When the vacancy–Ti complex (Va_Hf–Ti_Hf) in ferroelectric orthorhombic HfO2 is calculated with HSE06 (remark: Ti_Hf–v_Hf(-4) may not be converged; Ti_Hf–v_Hf can rearrange into a lower defect), the metastable (3−/4−) thermodynamic transition level above the valence band edge is 1.72 eV and the metastable (3−/4−) thermodynamic transition level below the conduction band edge is 4.36 eV.